DFT results

We ran r²SCAN on scheelite-type LiGdF₄ and found that its mass per unit volume is 5.37 g/cm3, its energy relative to competing phases is 3 meV per atom and its atomisation energy per atom is 5.51 eV/atom. We ran r²SCAN on Ba₅IrGe₂ (Fmmm) and found that its mass per unit volume is 5.92 g/cm3, its energy relative to competing phases is 6 meV per atom, its atomisation energy per atom is 3.63 eV/atom and its DOS at E_F is 0.18 per eV per atom. We ran r²SCAN+U on Na₃W₂O₇ (I4/mmm) and found that its mass per unit volume is 6.19 g/cm3, its energy relative to competing phases is 100 meV per atom and its DOS at E_F is 0.10 per eV per atom. We ran r²SCAN on LiInO2 (I41/amd) and found that its mass per unit volume is 5.86 g/cm3, its energy relative to competing phases is -42 meV per atom and its atomisation energy per atom is 4.36 eV/atom. When Li₂AgAs (P6₃/mmc) is calculated with GGA-PBE, the mass per unit volume is 4.70 g/cm3, the energy relative to competing phases is -7 meV per atom, the atomisation energy per atom is 2.67 eV/atom and the DOS at E_F is 0.06 per eV per atom. When SnBr2 (Pnma) is measured, the density is 4.92 g/cm³ and the cohesive energy is 193 kcal/mol (298 K). We ran r²SCAN+rVV10 on SnBr₂ (Pnma) and found that its mass per unit volume is 4.95 g/cm3, its energy relative to competing phases is -212 meV per atom and its atomisation energy per atom is 2.98 eV/atom. When YCrCl₆ (R3) is calculated with r²SCAN+rVV10, the mass per unit volume is 2.86 g/cm3 and the atomisation energy per atom is 4.11 eV/atom. We ran GGA-PBE on Ni3Al6Si (R-3m) and found that its mass per unit volume is 4.21 g/cm3, its energy relative to competing phases is 10 meV per atom, its atomisation energy per atom is 4.40 eV/atom and its DOS at E_F is 0.23 per eV per atom. When Ra₂ThSbO₆ (R-3) is calculated with r²SCAN, the mass per unit volume is 8.60 g/cm3, the energy relative to competing phases is 89 meV per atom and the atomisation energy per atom is 5.68 eV/atom. We ran r²SCAN on Ba₂SrY₄O₉ (R3) and found that its mass per unit volume is 5.36 g/cm3 and its atomisation energy per atom is 6.47 eV/atom. We ran r²SCAN+U on FeAlO₃ (R32) and found that its mass per unit volume is 4.65 g/cm3 and its energy relative to competing phases is 39 meV per atom. When LiBaBr₃ (P2₁) is calculated with BEEF-vdW, the mass per unit volume is 3.87 g/cm3. We ran r²SCAN on Lu₃InO₆ (R-3) and found that its mass per unit volume is 8.89 g/cm3, its energy relative to competing phases is 18 meV per atom and its atomisation energy per atom is 6.58 eV/atom. When NaRuF₆ (F-43m) is calculated with r²SCAN, the mass per unit volume is 3.26 g/cm3 and the atomisation energy per atom is 3.82 eV/atom. When NaLi₂AgTa₄O₁₂ (Immm) is calculated with r²SCAN, the mass per unit volume is 7.73 g/cm3 and the atomisation energy per atom is 6.37 eV/atom. When Gd₅Mo₂O₁₂ (C2/m) is calculated with GGA-PBE, the mass per unit volume is 7.36 g/cm3, the energy relative to competing phases is -42 meV per atom and the atomisation energy per atom is 6.62 eV/atom.